Calculated properties

compound  symmetry  case  theory  result
AgGaGeSe4  I-4, tetragonal  (100) facet, top layer half a plane of Se, then half a plane of Se and AgGaGe  r2SCAN+rVV10  outer atoms move out from slab middle (Se) 0.17 Å
Ba4Mg(CN2)4F2  P2_1/c, monoclinic  (010) facet, top layer half a plane of N, then 2 Ba, from the bulk band edges  HSE06  ionization potential 5.31 eV
C6H6CuN5  Pmmn  (011) surface, ending in 3 H (out of CuH5) over C, N (out of C2NH), C, C2H (out of C2NH), 2 N, N, half a plane of C, CuH2 (out of CuH5) and C, from the bulk band edges  r2SCAN+rVV10  electron affinity 0.43 eV
Ba3CrS5  P6_3/mcm, hexagonal  (11-20) facet, top layer S, then 2 Ba  r2SCAN  moment within spheres of topmost atoms (Cr) 2.68 μB